When hexagonal InPt2 (space group P6_3/mmc) is calculated with DFT (PBEsol), the density of states within about 0.2 eV of the Fermi energy is 0.310 states/eV per atom. We ran rev-vdW-DF2 on trigonal NiFeCl6 (space group P-31m) and found that its density of states within about 0.2 eV of the Fermi energy is 0.987 states/eV per atom, its spin polarization ratio near the Fermi energy is -54.86 % and its highest spin magnetic moment among all atomic sites is 1.594 μB. When FeTi2Ga2 (space group P4/mbm) (+1.5% biaxial strain in the (001) plane) is calculated with DFT (r2SCAN), the density of states within about 0.2 eV of the Fermi energy is 0.629 states/eV per atom, the spin polarization ratio near the Fermi energy is 8.98 % and the highest spin magnetic moment among all atomic sites is 2.759 μB. We ran DFT (r2SCAN) on monoclinic Fe2HfYCGe2 (space group Cm) (at 2.5 GPa) and found that its density of states within about 0.2 eV of the Fermi energy is 0.455 states/eV per atom. When cubic AlIr2Ti (space group Fm-3m) is calculated with DFT (PBEsol), the density of states within about 0.2 eV of the Fermi energy is 1.217 states/eV per atom and the average vF is 2.114 10⁵ m/s. When trigonal Al3CoAg2 (space group P3m1) is calculated with DFT (PBEsol) (remark: doubtful), the density of states within about 0.2 eV of the Fermi energy is 0.544 states/eV per atom. When monoclinic Mn2YLaCSi2 (space group Cm) is calculated with DFT (PBEsol), the density of states within about 0.2 eV of the Fermi energy is 0.829 states/eV per atom. When ZrTaMo4 (space group Cmmm) is calculated with SCAN, the density of states within about 0.2 eV of the Fermi energy is 0.524 states/eV per atom. When La2Ni3ZnSb4 (space group P-4m2) (+0.5% uniaxial strain along [110]) is calculated with OFR2 (remark: doubtful: the average over energy may be far from the value at the Fermi level itself, and can even change the other way), the density of states within about 0.2 eV of the Fermi energy is 0.397 states/eV per atom. When hexagonal AlPd3AuNi (space group P-6m2) is calculated with AM05, the density of states within about 0.2 eV of the Fermi energy is 0.498 states/eV per atom. We ran DFT (PBEsol) on SrNiRuGe2 (space group I-4m2) (+1.6% biaxial strain in the (100) plane) and found that its density of states within about 0.2 eV of the Fermi energy is 0.381 states/eV per atom, its strain-induced change in total energy is 3.918 meV atom⁻¹ and its average in-plane stress (tensile positive) is 2.231 GPa. When tetragonal Fe2SrBaO6 (space group P4/mmm) is calculated with OFR2, the density of states within about 0.2 eV of the Fermi energy is 0.216 states/eV per atom and the highest spin magnetic moment among all atomic sites is 2.997 μB. When tetragonal V5TiC4 (space group P4/m) is calculated with BLYP, the density of states within about 0.2 eV of the Fermi energy is 0.542 states/eV per atom. When tetragonal triuranium silicide (+0.8% biaxial strain in the (100) plane) is calculated with DFT (PBEsol), the density of states within about 0.2 eV of the Fermi energy is 2.149 states/eV per atom, the strain-induced change in total energy is 2.523 meV atom⁻¹ and the average in-plane stress (tensile positive) is 2.549 GPa. We ran DFT (PBEsol) on Ni3Rh5 (space group P4/mmm) and found that its density of states within about 0.2 eV of the Fermi energy is 1.704 states/eV per atom. We ran TM on MgAuSb (space group F-43m) (-1% biaxial strain in the (001) plane) and found that its density of states within about 0.2 eV of the Fermi energy is 0.170 states/eV per atom, its average vF is 6.498 10⁵ m/s, its strain-induced change in total energy is 1.074 meV atom⁻¹ and its average in-plane stress (tensile positive) is -0.807 GPa.